Calculated properties

compound & symmetry & system & method & remark & result \\
\hline
chalcopyrite ZnSnP2 & I-42d & Se substituting for Sn, 1 in 10 & DFT-r2SCAN & - & lattice constant a 5.652 Å; unit-cell parameter c 11.33 Å; average distance from the impurity site to the 4 nearest atoms 2.556 Å; relative variation of the volume per atom 0.044 % \\
MgGe2I6 & C2/m & - & r²SCAN+rVV10 & - & lattice constant a 18.40 Å; unit-cell parameter b 4.199 Å; unit-cell parameter c 8.467 Å; crystallographic density Dx 4.864 g/cm^3; ⟨dNN⟩ 2.958 Å; angle β between the conventional lattice vectors a and c 103.6 degrees \\
Cd4HgZnSe6 & P3m1 & In substituting for Cd (site 3 of 4), 1 in 16 & DFT-r2SCAN & - & lattice constant a 4.284 Å; unit-cell parameter c 21.24 Å; average distance from the impurity site to the 4 nearest atoms 2.645 Å; relative variation of the volume per atom 0.679 % \\
titanite-type CaGe2O5 & C2/c & Cd_Ca, 16.7% Cd & DFT-HSE06 & - & lattice constant a 6.586 Å; unit-cell parameter b 8.762 Å; unit-cell parameter c 6.919 Å; average distance from the impurity site to the 7 nearest atoms 2.412 Å; relative variation of the volume per atom -0.111 % \\
monoclinic MgZrAu6 & C2/m & Ti_Zr, 1 in 4 & DFT-r2SCAN & - & lattice constant a 9.108 Å; unit-cell parameter b 4.186 Å; unit-cell parameter c 8.317 Å; average distance from the impurity site to the 12 nearest atoms 2.888 Å; relative variation of the volume per atom -0.987 % \\
rhombohedral Zr2PS2 & R-3m & Se_S, 1 in 14 & r²SCAN+D3(BJ) & - & lattice constant a 3.678 Å; unit-cell parameter c 26.77 Å; average distance from the impurity site to the 3 nearest atoms 2.681 Å; relative variation of the volume per atom 0.537 % \\
rhombohedral Sc2Se3 & R-3m & As_Se (6-fold site), 1 in 21 & r²SCAN+D3(BJ) & - & lattice constant a 3.856 Å; unit-cell parameter c 27.66 Å; average distance from the impurity site to the 6 nearest atoms 2.772 Å; relative variation of the volume per atom -1.004 % \\
triclinic Ti4Ir3 & P-1 & - & DFT-r2SCAN & - & lattice constant a 5.369 Å; unit-cell parameter b 6.811 Å; unit-cell parameter c 6.873 Å; crystallographic density Dx 12.20 g/cm^3; ⟨dNN⟩ 2.636 Å; minimum interatomic distance 2.596 Å \\
triclinic Ba2Mg3Si4 & P-1 & - & DFT-r2SCAN & - & lattice constant a 4.631 Å; unit-cell parameter b 6.469 Å; unit-cell parameter c 15.68 Å \\
monoclinic Rb2AgCl7 & C2/m & - & DFT-HSE06 & - & lattice constant a 11.54 Å; unit-cell parameter b 6.991 Å; unit-cell parameter c 9.025 Å; crystallographic density Dx 2.686 g/cm^3; ⟨dNN⟩ 2.512 Å; angle β between the conventional lattice vectors a and c 116.5 degrees \\
La3Pd6Zn2Al & - & film, in (10-10) orientation,, about 10 Å thick (on the ordered crystal's own axes) & DFT-PBEsol & - & lattice constant a 5.657 Å; unit-cell parameter b 8.633 Å; ⟨dNN⟩ 2.650 Å; distance between the outermost atomic planes 8.249 Å \\
RuNi2Al3 & P-3m1 & Ge substituting for Al (next to 6 Ni and 2 Ru), 1 in 18 & DFT-r2SCAN & - & lattice constant a 4.106 Å; unit-cell parameter c 5.058 Å; average distance from the impurity site to the 8 nearest atoms 2.503 Å; relative variation of the volume per atom 0.173 % \\
triclinic Cu3As2O8 & P-1 & Bi_As, 1 in 4 & DFT-r2SCAN & not the ground state & lattice constant a 5.208 Å; unit-cell parameter b 5.523 Å; unit-cell parameter c 6.371 Å; average distance from the impurity site to the 4 nearest atoms 2.028 Å; relative variation of the volume per atom 2.876 % \\
post-perovskite MgGeO3 & Cmcm & S substituting for O (4-fold site), 1 in 18 & DFT-HSE06 & - & lattice constant a 2.824 Å; unit-cell parameter b 9.631 Å; unit-cell parameter c 7.260 Å; average distance from the impurity site to the 4 nearest atoms 2.277 Å; relative variation of the volume per atom 8.543 % \\
tetragonal MgIn2Se4 & I-42m & S_Se, 3.12% S & DFT-HSE06 & - & lattice constant a 5.814 Å; unit-cell parameter c 11.93 Å; average distance from the impurity site to the 3 nearest atoms 2.484 Å; relative variation of the volume per atom -0.335 % \\
hexagonal KS & P-62m & Se_S (site 1 of 2), 1 in 18 & DFT-r2SCAN & - & lattice constant a 8.530 Å; unit-cell parameter c 5.853 Å; mean dopant–nearest-neighbour distance 2.278 Å; relative variation of the volume per atom 0.752 % \\